r2SCAN+rVV10 predicts that Ag2SiTe4Zn(112) surface (space group No. 82) (terminated by Te over 2 Te, from the bulk band edges) has an electron affinity χ of 4.32 eV.
HSE gives MgO2Sr(001) surface (space group No. 62) (terminated by O over SrMg, from the bulk band edges) an electron affinity χ of 1.64 eV.
HSE predicts that O6Sr2TiZr(100) surface (space group No. 87) (terminated by O over O and Sr2ZrTiO2, from the bulk band edges) has an electron affinity χ of 2.82 eV.
r2SCAN+rVV10 predicts that C10H14N2O8P2Zn2(10-2) surface (space group No. 14) (terminated by H (out of ZnH) over C (out of CPO), N, H, C and H, from the bulk band edges) has an electron affinity χ of 3.64 eV.
HSE predicts that Cd3MgO4(210) surface (space group No. 215) (terminated by half a plane of MgCd over O, from the bulk band edges) has an electron affinity χ of 4.41 eV.
HSE predicts that the (10-12) surface of YMgCuP2 (space group P3m1) (ending in P over YCu, from the bulk band edges) has an electron affinity χ of 3.58 eV.
r²SCAN gives the (110) surface of BeGeP2 (space group I-42d) (ending in P over BeGe, from the bulk band edges) an electron affinity χ of 4.42 eV.
HSE predicts that the (001) surface of ZnInAlTe3Se (space group P1) (ending in half a plane of In over Te, from the bulk band edges) has an electron affinity χ of 3.22 eV.
HSE predicts that barium disilicate(210) surface (space group No. 62) (terminated by half a plane of O over O and Ba, from the bulk band edges) has an electron affinity χ of 1.51 eV.
HSE predicts that the (21-30) surface of 4H-ZnS (space group P63mc) (ending in ZnS over Zn2S2, from the bulk band edges) has an electron affinity χ of 3.38 eV. As measured, ZnS (zincblende, F-43m) has an electron affinity of 3.9 eV.
HSE predicts that Mo2O8ScTl(10-12) surface (space group No. 164) (terminated by O over O, from the bulk band edges) has an electron affinity χ of 3.77 eV.
HSE gives Ba3GeO5(100) surface (space group No. 130) (terminated by Ba over O, from the bulk band edges) an electron affinity χ of -0.68 eV.
HSE gives yttrium scandate(011) surface (space group No. 73) (terminated by O over YO, from the bulk band edges) an electron affinity χ of 0.57 eV.
r²SCAN gives delta-yttrium sulfide(001) surface (terminated by YS over S, from the bulk band edges) an electron affinity χ of 3.50 eV.
HSE predicts that Ca2Mn3O8(31-1) surface (space group No. 12) (terminated by 2 O over Mn, from the bulk band edges) has an electron affinity χ of 3.98 eV.
r²SCAN gives AgAs2LaZn(11-20) surface (space group No. 156) (terminated by AgAs2LaZn over AgAs2LaZn, from the bulk band edges) an electron affinity χ of 3.33 eV.